DFT results

ordered Cd₀.₁₂₅Zn₀.₈₇₅S₀.₈₇₅Se₀.₁₂₅ [P3m1, trigonal], P_{Se} center, substituted fraction x = 1/4; PET-OMat-S (machine-learned potential); substitution energy 1.48 eV
Ga₄GeSb₂Te [I4̄2m, tetragonal], Al_{Ga} center, substituted fraction x = 1/16; r²SCAN; substitution energy -0.05 eV
MgCu₂SiS₃Se [Cm, monoclinic], Cl_{S} center (site 1 of 2), substituted fraction x = 1/15; GGA-PBEsol (remark: doubtful: it relaxed to a cell whose proportions differ from the given one's by over 8%); substitution energy 1.29 eV
ScAgGe [P6̄m2, hexagonal], Ga_{Ge} center, substituted fraction x = 1/12; SevenNet-0 (machine-learned potential) (remark: doubtful: it relaxed to a cell whose proportions differ from the given one's by over 8%); substitution energy 0.27 eV
ordered SnS₀.₈Se₁.₂ [P3m1, trigonal], Sb_{Sn} center (site 4 of 5), substituted fraction x = 1/15; r2SCAN+rVV10; substitution energy 1.01 eV
TiSi2 [P3212], As substituting for Ti, 1 in 9; r2SCAN+rVV10; substitution energy 4.27 eV
Ga₂Se₃ [I4₁md, tetragonal], Cl_{Se} center (3-fold site), substituted fraction x = 1/24; GGA-PBEsol (remark: doubtful); substitution energy 0.77 eV
ordered Cd₀.₃₇₅Zn₀.₆₂₅S₀.₂₅Te₀.₇₅ [Cm, monoclinic], Au_{Cd} center (next to 1 S and 3 Te), substituted fraction x = 1/6; SCAN+rVV10 (remark: doubtful: it includes the strain energy of another functional's geometry); substitution energy 1.23 eV
SrRhPdP2 [I-4m2], Li substituting for Pd, 1 in 5; GGA-PBEsol; substitution energy -0.20 eV
Zr₃NiCu₂Al₃ [P31m, trigonal], Fe_{Cu} center, substituted fraction x = 1/6; HSE; substitution energy 1.38 eV
TaNbCo₃Al₃ [P4mm, tetragonal], Au_{Co} center (next to 4 Al, 4 Co and 4 Ta), substituted fraction x = 1/12; r²SCAN; substitution energy -0.05 eV
K₂HgSiTe₄ [I4̄2m, tetragonal], Al_{Hg} center, substituted fraction x = 1/4; r²SCAN; substitution energy -0.34 eV
LiCa₂NSe [P4/mmm, tetragonal], C_{N} center, substituted fraction x = 1/8; r²SCAN; substitution energy 3.97 eV
YScSe₂ [P4/mmm, tetragonal], Cl_{Se} center (next to 2 Sc and 4 Y), substituted fraction x = 1/16; r2SCAN+SOC (remark: doubtful: it includes the strain energy of another functional's geometry); substitution energy 1.23 eV
InCu₃Ga₄O₈ [Pmm2, orthorhombic], Pb_{Ga} center (site 1 of 2), substituted fraction x = 1/8; LDA (remark: doubtful: it includes the strain energy of another functional's geometry); substitution energy 4.37 eV
chalcopyrite CuInSe2 [I-42d], Ir substituting for In, 1 in 8; PET-MAD-S 1.6 (machine-learned potential); substitution energy 2.87 eV
L12 Pd₃Sn [Pm3̄m, cubic], Rh_{Pd} center, substituted fraction x = 1/24; GGA-PBEsol (remark: doubtful); substitution energy 0.58 eV
ordered Ga₀.₆Al₀.₄P₀.₄As₀.₆ [Cm, monoclinic], Pb_{Al} center (site 2 of 2), substituted fraction x = 1/6; mBEEF (remark: doubtful: it includes the strain energy of another functional's geometry); substitution energy 2.68 eV
AuCu [Pmma, orthorhombic], Pd_{Au} center, substituted fraction x = 1/16; GGA-PBEsol; substitution energy -0.26 eV
Mg4HfSnO8 [F-43m], Bi substituting for Sn, 1 in 4; PET-OMat-S (machine-learned potential); substitution energy 2.27 eV
scheelite-type LiBiF₄, S_{F} center, substituted fraction x = 1/16; SevenNet-0 (machine-learned potential); substitution energy 4.89 eV
AgIn₃Sn₂S₈ [R3m, rhombohedral], P_{Sn} center (6-fold site), substituted fraction x = 1/4; GGA-PBEsol; substitution energy 1.14 eV
Mo2GaC MAX phase [P63/mmc], Nb substituting for Mo, 1 in 16; HSE; substitution energy -1.10 eV
MgTa₂O₆ [P4₂/mnm, tetragonal], Ge_{Ta} center, substituted fraction x = 1/8; LDA (remark: doubtful: it includes the strain energy of another functional's geometry); substitution energy 6.35 eV
Ca₂Ni₃As₄ [P4mm, tetragonal], P_{As} center (5-fold site), substituted fraction x = 1/16; r²SCAN; substitution energy -0.45 eV
GeSi₁₁ [R3, rhombohedral], Al_{Ge} center, substituted fraction x = 1/4; LDA (remark: doubtful: it includes the strain energy of another functional's geometry); substitution energy 0.72 eV
TiCr2 [Fd-3m], Ta substituting for Ti, 1 in 8; GGA-PBEsol; substitution energy -0.19 eV
ordered ZnCl₁.₅Br₀.₅ [Pmm2, orthorhombic], Sb_{Zn} center (next to 2 Br and 2 Cl), substituted fraction x = 1/8; PET-OMat-S+D3(BJ) (machine-learned potential); substitution energy 2.54 eV
Pb2AlTaO6 [R-3], Zn substituting for Al, 1 in 4; HSE (remark: doubtful: it includes the strain energy of another functional's geometry); substitution energy 6.68 eV
ordered CdS₀.₇₅Se₀.₂₅ [P4̄m2, tetragonal], In_{Cd} center (next to 2 S and 2 Se), substituted fraction x = 1/16; r2SCAN+rVV10+SOC; substitution energy 0.87 eV
HfSeTe [P3m1, trigonal], Bi_{Se} center (site 1 of 4), substituted fraction x = 1/16; PET-OMAD-S (machine-learned potential) (remark: doubtful: it includes the strain energy of another functional's geometry); substitution energy 2.61 eV
PtSi₂ [Pnnm, orthorhombic], Ir_{Pt} center, substituted fraction x = 1/8; optB88-vdW (remark: doubtful: it includes the strain energy of another functional's geometry); substitution energy 0.02 eV